Computed values

Within HSE06 ΔSCF on r2SCAN+rVV10 geometries, a surface O atom (bonded to Si, and to Al of the adsorbate; 0.4 Å below the adsorbate-free surface's top heavy atom) beside the adsorbed product of the step O-H* + (O)2AlMe* → (O)3Al* + CH4 (earlier: AlMe3 monomer binds at O-H and loses Me as CH4, then the grafted group loses Me as CH4 to another O-H) on amorphous SiO2 with 4.1 OH per nm² (coverage 0.69 per nm²) (remark: its lab check passed, but had no case like this; one small patch, and a learned potential made the glass; the surface is metastable, as it has a lower form; the product may have lower forms) is found to have a binding energy E_b of the oxygen 1s level with respect to the vacuum level of the surface without adsorbates (calibrated to one measured line) of 537.35 eV and an O 1s core-level shift with respect to the substrate line of -0.82 eV.